{"formula": "La3Co2Ga3", "sg": "C2/m", "xc": "MACE-MPA-0 (machine-learned potential)", "lowest zone-center optical phonon frequency (negative if imaginary) [cm^-1]": 37.12}
{"formula": "PdRuGeSi", "sg": "Pmn21", "xc": "GGA-PBEsol", "lowest zone-center optical phonon frequency (negative if imaginary) [cm^-1]": 93.13}
{"formula": "CsPo", "sg": "P63/mmc", "xc": "PBEsol+D3", "lowest zone-center optical phonon frequency (negative if imaginary) [cm^-1]": -61.20}
{"formula": "barium strontium silicide (BaSrSi)", "sg": "Pnma", "xc": "BLYP", "lowest zone-center optical phonon frequency (negative if imaginary) [cm^-1]": 38.75}
{"formula": "scandium indium sulfide (Sc2InS)", "sg": "R3m", "xc": "vdW-DF3-opt2", "lowest zone-center optical phonon frequency (negative if imaginary) [cm^-1]": 87.27}
{"formula": "Ti5Sb3", "sg": "I4/mcm", "xc": "PET-OMat-S (machine-learned potential)", "lowest zone-center optical phonon frequency (negative if imaginary) [cm^-1]": 61.32}
{"formula": "Fe5Pt4Pd intermetallic", "sg": "P4/mmm", "xc": "EAM (force field)", "lowest zone-center optical phonon frequency (negative if imaginary) [cm^-1]": 40.89}
{"formula": "Sc3Pt2Ag3", "sg": "P-62m", "xc": "SevenNet-l3i5 (machine-learned potential)", "lowest zone-center optical phonon frequency (negative if imaginary) [cm^-1]": 55.44}